Simulation summary

Task: estimate the HSE06 (partly with r2SCAN force constants) + T-matrix result for Au on Al's site in α-Al2O3 (R-3c) (charge -2, Au relaxed off the site) (remark: not checked against measurements; the defect's scattering is probably a little low; a weak resonance can come from the cell's size).
Answer: resonance frequency for phonon scattering 2.3 THz

Task: estimate the r2SCAN + T-matrix result for a Ni-on-Si substitution (Ni_Si) in 3C-carborundum (net charge +2 e) (remark: not checked against measurements; the defect's scattering is probably a little low; a weak resonance can come from the cell's size).
Answer: resonance frequency for phonon scattering 6.2 THz

Task: estimate the r2SCAN + T-matrix result for a Mg-on-B substitution (Mg_B) in BN (boron nitride) (F-43m) (+1 charge state with 2 unpaired e⁻) (remark: not checked against measurements; the defect's scattering is probably a little low; a weak resonance can come from the cell's size; leaves out scattering by the defect's spin or reorientation; rough, as its spin state depends on the k-points; sensitive to a small gap between the defect's levels).
Answer: resonance frequency for phonon scattering 8.5 THz

Q: What does r2SCAN + T-matrix give for interstitial Mg (Mg_i) in cubic diamond (carbon) (zero net charge) (remark: not checked against measurements)?
A: The resonance frequency for phonon scattering is 8.0 THz.

Task: estimate the PBEsol (partly with r2SCAN force constants) + T-matrix result for Nb on a lattice site (Nb_Si) in Si (elemental silicon) (-1 charge state with 2 unpaired e⁻) (remark: not checked against measurements; leaves out scattering by the defect's spin or reorientation; from a small supercell, whose images affect the defect strongly).
Answer: resonance frequency for phonon scattering 1.9 THz

Task: estimate the r2SCAN + T-matrix result for interstitial Si (Si_i) in GaN (gallium mononitride) (net charge +4 e) (remark: not checked against measurements; the defect's scattering is probably a little low; a weak resonance can come from the cell's size).
Answer: resonance frequency for phonon scattering 2.4 THz

Task: estimate the PBEsol (partly with r2SCAN force constants) + T-matrix result for interstitial O (O_i) in AlAs (aluminium arsenide) (zero net charge) (remark: not checked against measurements; from a small supercell, whose images affect the defect strongly; rough, as an atom is too loosely held to be harmonic).
Answer: resonance frequency for phonon scattering 0.24 THz

Task: estimate the HSE06 (partly with r2SCAN force constants) + T-matrix result for a Hf-on-Sn substitution (Hf_Sn) in cassiterite (tin(IV) oxide) (zero net charge) (remark: not checked against measurements).
Answer: resonance frequency for phonon scattering 2.5 THz

Task: estimate the r2SCAN + T-matrix result for Ca on a lattice site (Ca_Ge) in Ge (germanium) (charge state -2, Ca relaxed off-center, resembling an interstitial–vacancy pair) (remark: not checked against measurements).
Answer: resonance frequency for phonon scattering 1.5 THz

Q: What does PBEsol (partly with r2SCAN force constants) + T-matrix give for interstitial H (H_i) in wurtzite beryllium monoxide (P63mc) (net charge +1 e) (remark: not checked against measurements; the defect's scattering is probably a little low; a weak resonance can come from the cell's size; rough, as an atom is too loosely held to be harmonic)?
A: The resonance frequency for phonon scattering is 3.4 THz.

Task: estimate the HSE06 (partly with r2SCAN force constants) + T-matrix result for an In-on-B substitution (In_B) in zinc-blende boron monophosphide (F-43m) (zero net charge) (remark: not checked against measurements; from a small supercell, whose images affect the defect strongly).
Answer: resonance frequency for phonon scattering 3.4 THz

Task: estimate the r2SCAN + T-matrix result for interstitial Si (Si_i) in GaAs (gallium monoarsenide) (net charge +2 e) (remark: not checked against measurements; the defect's scattering is probably a little low; a weak resonance can come from the cell's size).
Answer: resonance frequency for phonon scattering 3.7 THz

Q: What does r2SCAN + T-matrix give for an Y-on-Ga substitution (Y_Ga) in ZnInGaO4 (IGZO) (R3m) (ordered structure, neutral charge state) (remark: not checked against measurements; the real, disordered material conducts heat much less well)?
A: The resonance frequency for phonon scattering is 2.5 THz.

Q: What does PBEsol (partly with r2SCAN force constants) + T-matrix give for a C-on-Sb substitution (C_Sb) in AlSb (aluminium antimonide) (net charge -1 e) (remark: not checked against measurements; the defect's scattering is probably a little low; a weak resonance can come from the cell's size)?
A: The resonance frequency for phonon scattering is 3.0 THz.

Q: What does PBEsol (partly with r2SCAN force constants) + T-matrix give for a zinc substitutional on boron in zinc-blende BAs (defect charge of -1) (remark: not checked against measurements)?
A: The resonance frequency for phonon scattering is 3.3 THz.

Q: What does PBEsol (partly with r2SCAN force constants) + T-matrix give for an As-on-O substitution (As_O) in MgO (magnesium monoxide) (net charge -1 e) (remark: not checked against measurements; the defect's scattering is probably a little low; a weak resonance can come from the cell's size)?
A: The resonance frequency for phonon scattering is 4.5 THz.